DFT results

SrPdCuAs2 [P4/nmm] was studied in r2SCAN, where its electronic density of states at the Fermi level N(E_F) equals 0.28 per eV per atom.